At the r2SCAN ΔSCF on r2SCAN+rVV10 geometries level, an N atom (bonded to 2 C and Hf, and to Ti of the surface; N-C 1.46 Å, N-Hf 2.10 Å, N-surface Ti 2.39 Å) of intact adsorbed Hf(NMe2)4 on clean TiN(100) surface (coverage 0.86 per nm²) (remark: its lab check passed, but had no case like this) shows an initial-state component of the N 1s binding energy shift with respect to the substrate line of 1.17 eV.